Simulation summary

Q: What does RPBE on r2SCAN+rVV10 geometries give for (0001)-oriented wurtzite-type ZnO between Hf(0001) electrodes at zero bias (8 cation planes thick, hcp Hf strained to fit the film, single domain) (remark: not checked against measurements; an interface reacted; sensitive to the k-mesh; a band edge is near the Fermi level in r2SCAN+rVV10, so carriers may spill into the film)?
A: The electric field in the film perpendicular to the interfaces (positive in the polarisation direction) is 1.1 MV/cm.

Q: What does LDA on r2SCAN+rVV10 geometries give for a shorted capacitor of polar (Pca21) HfO2 (001) between Mo(110) electrodes (8 cation planes thick, bcc Mo strained to fit the film, abrupt single-domain model, polarization counted from cubic fluorite, with 1/2 O added and 1/2 H added for each outermost cation at its top interface, polarized toward the top interface) (remark: not checked against measurements; includes any change in the interface's reconstruction)?
A: The stoichiometric-to-hydroxylated interface energy change, referenced to O$_{2}$ and H$_{2}$ at 0 K, uncorrected is -5.20 eV per OH added.

Task: estimate the HSE06 hybrid DFT result for a Fe$_{Ga}$-F$_{O}$ pair in beta-Ga$_{2}$O$_{3}$ (in its lowest form at each charge) (remark: the pair may not be bound; the supercell may bias an open shell's anisotropy; not checked against measurements).
Answer: sensitivity of the defect formation energy to biaxial tensile strain in the (001) plane, charge state +2, electron chemical potential at the VBM 5 meV/% and formation energy change per unit tensile strain under [100] uniaxial stress, q = +2, E$_{F}$ at the valence band maximum 48 meV/%

Q: What does ωB97X-D3(BJ) give for the transition state for conversion of IrHF$_{5}$ and H$_{2}$ into IrH$_{2}$F$_{4}$ and HF by homogeneous vapor-phase protonolysis (doublet path, step 1 of 2)?
A: The magnitude of ν$_{imag}$ is 1715 cm^-1, the overall charge on the first reactant's atoms by Hirshfeld (stockholder) partitioning is -0.16 e and the spin density summed over the first reactant's atoms is 0.57.

Q: What does RPBE give for Si substituting for Mo at the (103)[010] symmetric tilt grain boundary in C11b MoSi2 (one antisite atom per 0.99 nm²) (remark: not checked against measurements)?
A: The ΔE$_{seg}$ for the lowest-energy segregation site, bulk MoSi$_{2}$ substitutional reference (negative = attractive) is -0.94 eV.

Q: What does r2SCAN+rVV10 give for the reaction N-TiCl3* + H → N-TiCl2* + HCl (ligand's removal by a hydrogen atom; following N-H* + TiCl4 → N-TiCl3* + HCl; the grafted Ti is bonded to one N and two NH of the surface) on TiN(111) where the next N layer is entirely NH (0.93 nm² cell)?
A: The R(H-Cl) in the transition-state geometry, new bond is 1.87 Å, the d(Ti–Cl) at the TS (bond cleaved) is 2.39 Å and the lower bound on the size of the imaginary frequency along the reaction coordinate at the TS is 655 cm^-1.

Task: estimate the PBE0-D3(BJ) on r2SCAN+rVV10 geometries result for the reaction Hf-N + H2 → Hf-H + H-N of one molecule with one Hf-N bond in Hf$_{2}$Si$_{2}$O$_{5}$N$_{2}$ glass (at one 2.05 Å bond picked for a low transition state, with the attacked Hf bonded to 4 O and 1 N, and the leaving N to 1 Si and 2 Hf at angles of 99° and 122° to the bond) (remark: not checked against measurements; a learned potential made the glass; the search is unsure in glasses with a metal).
Answer: insertion energy of the intact molecule from the gas phase to a site beside the bond in the empty glass 0.35 eV

Task: estimate the rev-vdW-DF2 result for H migration at Pt(111) (toward the bulk) (2.1 H atoms/nm², from its most stable site up to 2.15 Å deep to that 2.15 to 4.3 Å deep) (remark: not checked against measurements; not the effective barrier, as the route passes a lower minimum that would trap the atom).
Answer: energy of the saddle point relative to the starting site, without zero-point energy 0.35 eV

Q: What does binary-encounter-Bethe (BEB) theory on G0W0 levels//ωB97X-D3(BJ) give for gaseous W(CO)3(PH3) (name: tricarbonyl(phosphine)tungsten) (remark: not checked against measurements)?
A: The total electron-impact ionization cross section at 8 eV is 0.275 Å², the total electron-impact ionization cross section at 10 eV is 1.57 Å², the total electron-impact ionization cross section at 12 eV is 2.77 Å², the total electron-impact ionization cross section at 15 eV is 4.73 Å², the total electron-impact ionization cross section at 20 eV is 9.29 Å² and the total electron-impact ionization cross section at 30 eV is 15.5 Å².

Task: estimate the PBEsol on HSE06 geometries result for the point defect Mo$_{Si}$ in 4H-SiC (4H polytype, charge -1, spin 3/2, on the quasi-cubic site of Si, about Cs symmetry).
Answer: spin population summed over all C atoms 0.61 electrons, spin population summed over all Mo atoms 1.69 electrons and spin population summed over all Si atoms 0.70 electrons

Q: What does LAK on r2SCAN geometries give for a Zn atom (neighbours O at 1.96, 1.96 and 2.15 Å; H at 1.73 Å; nearest metal Zn at 2.63 Å; 1.73 Å from the defect) at an O vacancy with one H 4.3 Å away (charge +1; as H on metal; the missing O was bonded to 2 In and 1 Ga; the metals nearest to the vacant site are Ga at 1.9 Å, In at 2.4 Å, In at 2.9 Å, Zn at 3.3 Å and Zn at 4.0 Å) in InGaZnO$_{4}$ in a low-density amorphous state at 4.75 g/cm³ (remark: such values missed their lab check; a learned potential made the glass)?
A: The ⁶⁷Zn quadrupolar coupling constant C_Q is 20.9 MHz and the quadrupolar asymmetry parameter η$_{Q}$ is 0.75.

Q: What does r2SCAN meta-GGA give for the 14 O atoms (those within 4 Å of the defect) at an O vacancy holding one H (charge +1; as H on metal; the missing O was bonded to 2 Ga and 2 Zn; nearest metals Ga at 2.2 Å, Zn at 2.4 Å, Ga at 2.4 Å, Zn at 2.6 Å and Ga at 3.5 Å) in amorphous gallium zinc oxide with an atomic Ga:Zn ratio of 2:1 (remark: not checked against measurements; a learned potential made the glass; without the cell's charged background, about 0.2 eV higher per unit of positive charge)?
A: The mean initial-state O 1s core-level shift (CLS) in binding energy vs. the same atoms without the defect is 0.12 eV.

Q: What does LAK on r2SCAN geometries give for an O atom (bonded to 3 Ga; 3.86 Å from the defect) at an O vacancy with two H 3.9 and 4.1 Å away (charge 0; as two H on metals; the missing O was bonded to 3 Ga; the metals nearest to the vacant site are Ga at 2.1 Å, Ga at 2.1 Å, Ga at 2.8 Å, Ga at 2.9 Å and Ga at 2.9 Å) in amorphous indium gallium oxide with an atomic In:Ga ratio of 1:5 (remark: such values missed their lab check; a learned potential made the glass; includes a lasting rearrangement of the glass)?
A: The nuclear quadrupole coupling constant C_Q of ¹⁷O is 4.78 MHz.

Task: estimate the transition-state theory on r2SCAN+rVV10 with PBEsol's prefactor result for an isolated Ni adatom at a close-packed step edge of Rh(100) (remark: this method missed its lab check on barriers; the program warned about an electronic state; the slab's magnetism may be an artefact).
Answer: rate constant k(25 °C) per path for descent of the step by hopping 4.5e-08 s⁻¹, rate constant k(100 °C) per path for descent of the step by hopping 0.00045 s⁻¹, rate constant k(250 °C) per path for descent of the step by hopping 17 s⁻¹ and rate constant k(400 °C) per path for descent of the step by hopping 5600 s⁻¹

Q: What does r2SCAN meta-GGA give for S substituting for Cu at the metastable form of the coincidence interface of Al-terminated θ-CuAl2(001) with N-terminated WC-type TaN(0001) (substituting for Cu 2.2 Å from the interface plane, one solute atom per 1.08 nm², matched at 3:15 surface cells, rotated by 15°, TaN strained by 0.1% and -3.7%) (remark: not checked against measurements; an idealized interface, with no sites tried inside the TaN; the clean interface may be only metastable; a lower structure may exist)?
A: The segregation energy from its most stable form, off the lattice sites beside an empty Cu site, in bulk CuAl2 (negative if bound) is -1.70 eV.

Task: estimate the LAK on r2SCAN geometries result for MgZnO$_{2}$(Pmc21):Ce_Mg 6.25%, 1.3×10²¹ cm⁻³ (ordered alloy, periodic array of neutral dopants, at the undoped r2SCAN lattice, no spin-orbit coupling) (remark: the same calculation in HSE06 missed its lab check).
Answer: theoretical band-gap change ΔE$_{g}$ for jellium electron doping of the pure host to the same carrier concentration -0.011 eV, optical band gap widening (undoped host, same electron concentration, jellium background) 1.085 eV, m*$_{e}$,opt of the undoped host at matched carrier density with jellium compensation 0.504 mₑ and unscreened ω$_{p}$ of the jellium-compensated pristine host at equal electron concentration 1.90 eV

Task: estimate the PBE0-D3(BJ) on r2SCAN+rVV10 geometries result for the reaction Ti-O + HCl → Ti-Cl + H-O of one molecule with one Ti-O bond in SrTiO$_{3}$ glass (at one 2.12 Å bond picked as typical, with the attacked Ti bonded to 5 O, and the leaving O to 2 Ti and 2 Sr at angles of 97°, 100° and 134° to the bond) (remark: the same calculation in r2SCAN+rVV10 missed its lab check on reaction energies; a learned potential made the glass; other bonds change too; the search is unsure in glasses with a metal; the molecule falls apart with no barrier).
Answer: reaction energy ΔE referenced to the isolated molecule and the bare glass, negative if favorable -0.36 eV

Q: What does HSE06 hybrid DFT give for polar orthorhombic (Pca21) ZrO$_{2}$ with Ge on 6.25% of the cation sites and Ce on 6.25% of the cation sites (stress-free, one quasi-random Zr28Ge2Ce2O64 cell) (remark: not checked against measurements; the polar phase is strongly distorted)?
A: The a-axis lattice constant is 5.320 Å, the unit-cell dimension along the b axis is 5.073 Å and the c-axis lattice constant is 5.088 Å.

Q: What does B2GP-PLYP-D3(BJ)//ωB97X-D3(BJ) give for the gas-phase dissociative ionization e⁻ + CoCp(NCMe) → CoCp + MeCN⁺ + 2 e⁻ (NCMe: acetonitrile) (remark: not checked against measurements; a ground state's spin is unsure; spin-contaminated)?
A: The 0 K thermochemical threshold energy is 12.99 eV.

Q: What does r2SCAN+rVV10 give for Al+Mo co-substituted Hf$_{0.5}$Zr$_{0.5}$O$_{2}$ with the tetragonal P42/nmc structure (cation-site fractions: 12.5% Al, 6.25% Mo) (stress-free, one quasi-random Hf13Zr13Al4Mo2O64 cell) (remark: this method missed its lab check; the tetragonal cell is distorted, and is tetragonal only on average)?
A: The ΔE relative to the polar Pca2_1 phase is -47.9 meV per formula unit.

Task: estimate the ωB97M-V/SMD//B3LYP-D4 with no outer waters result for the aqueous conversion of [Hg(NO3)(OH)(H2O)2] (distorted seesaw, singlet, ligand bound by 1 O) to [Hg(NO3)(OH)] (linear, singlet, ligand bound by 1 O) (balanced by liquid water; ligand, in any protonation state: nitrate) (remark: not checked against measurements).
Answer: standard Gibbs energy difference (products − reactants) at 25 °C -8.7 kJ/mol

Task: estimate the binary-encounter-Bethe (BEB) theory on G0W0 levels//ωB97X-D3(BJ) result for gaseous SO2F (name: fluorodioxosulfur) (remark: not checked against measurements).
Answer: peak position of the electron-impact ionization cross section 102 eV

Q: What does r2SCAN meta-GGA give for an O$_{N}$-O$_{N}$ pair in h-BN (at the measured lattice, charge 0, C1 symmetry, atom: the defect's O with the longer distance to its nearest B, with 2 B as neighbours)?
A: The B–O–B valence angle is 125 °.

Task: estimate the r2SCAN meta-GGA result for a H$_{i}$-V$_{Sc}$ pair in C-type Sc$_{2}$O$_{3}$ (charge 0, C1 symmetry, atom: the defect's H, with 1 O as neighbours).
Answer: H···A distance (A = nearest acceptor faced by O–H, here O) 1.98 Å, D···A distance (O–H···O, nearest acceptor faced by the bond) 2.84 Å and O-H···O angle to the nearest acceptor that the O-H bond points toward 146 °

Q: What does HSE06 hybrid DFT give for a Si$_{Al}$-Mg$_{Al}$ pair in α-Al$_{2}$O$_{3}$ (charge -1, spin 1/2, about C1 symmetry, nucleus: Mg with 6 O at 1.94 to 2.09 Å, part of the defect, 3.11 Å from the atom with the most spin) (remark: this charge is never the stable one; the isotropic part lacks core polarization)?
A: The isotropic part of the ²⁵Mg hyperfine tensor is -0.27 MHz and the anisotropic ²⁵Mg hyperfine coupling constant b (A∥ = a + 2b) is -0.09 MHz.

Q: What does HSE06 on r2SCAN+rVV10 geometries give for monolayer HfS$_{2}$ supported by a polar CuGaP$_{2}$Se$_{6}$ monolayer (√3×√3 on 1×1 cells, rotated by 30°, the polar layer strained to fit, the polar layer's dipole towards HfS2, which lies on its side with the Cu) (remark: not checked against measurements)?
A: The minus the ionization energy referenced to the upper vacuum level, at Γ of the folded supercell zone is -6.031 eV, the layer-projected weight of the valence band maximum (VBM) on layer 1 from the bottom is 100 %, the layer-projected weight of the valence band maximum (VBM) on layer 2 from the bottom is 0.00 %, the E$_{CBM}$ − E$_{vac}$(above) at M of the supercell's folded zone is -4.935 eV, the layer-resolved CBM weight (layer 1, numbered bottom to top) is 1 % and the layer-resolved CBM weight (layer 2, numbered bottom to top) is 99 %.

Task: estimate the rev-vdW-DF2 result for the C$_{2}$H$_{2}$* → 2CH* step on Si-terminated Mo$_{3}$Si(110) + 17.7 Si/nm² (1.35 nm² cell) (remark: not checked against measurements; the surface itself rearranges; an adsorbed state may be short-lived; the search may have missed a lower arrangement of the layer).
Answer: reaction energy E$_{rxn}$, non-interacting separate adsorbates -0.24 eV

Q: What does PBEsol on HSE06 geometries give for a V$_{Ga}$-B$_{Ga}$ pair in zincblende GaAs (charge -2, spin 1/2, about Cs symmetry, nucleus: Ga with 4 As at 2.44 to 2.50 Å, 2.5 Å from the atom with the most spin, mean of 2 alike)?
A: The N↑ − N↓ in the atom's Voronoi cell is 0.015 electrons.

Q: What does DFT-LDA give for La+P co-substituted HfO$_{2}$ with the tetragonal P42/nmc structure (cation-site fractions: 3.12% La, 3.12% P) (stress-free, one quasi-random Hf30LaPO64 cell) (remark: the same calculation in r2SCAN+rVV10 missed its lab check; the tetragonal cell is distorted, and is tetragonal only on average; linear only in small fields)?
A: The mean static dielectric constant at fixed strain is 41.8, the minimum principal static dielectric constant (clamped, constant strain) is 24.8, the intermediate principal value of the clamped static dielectric tensor is 46.6 and the largest principal static ε$_{r}$ at constant strain is 54.1.

Q: What does r2SCAN meta-GGA give for diffusion of carbon along the Σ3 (111)[1$\bar{1}$0] symmetrical tilt grain boundary in face-centered cubic copper (remark: this method missed its lab check)?
A: The energy of the segregated solute minus that at its most stable site in bulk Cu is -0.04 eV.

Task: estimate the rev-vdW-DF2 result for OOH adsorbed on Ir(111) precovered with 2.9 CH2CHCH2 per nm² (1.03 nm² cell) (remark: an adsorbed state may be short-lived).
Answer: smallest bond length between O of the adsorbate and Ir of the surface 1.97 Å, internal O-O bond length of the adsorbate 1.46 Å and O–H bond distance in the adsorbate 1.00 Å

Task: estimate the r2SCAN+rVV10 result for the band of the O-H stretch of hydrogen-bonded OH bonded to Si (the higher in wavenumber of 2 such; one mode per cell) at the reacting site before the step Ta-O-H* + HfCl4 → Ta-O-HfCl3* + HCl (earlier: TaCl5 binds at O-H and loses Cl as HCl, then H2O replaces the grafted group's Cl with OH, releasing HCl (four times)) on α-cristobalite SiO2(101) with 4.9 single silanols per nm² (1.6 nm² cell) (remark: such values missed their lab check in r2SCAN+rVV10; rough for a hydrogen-bonded group).
Answer: Morse-corrected vibrational frequency 3410 cm^-1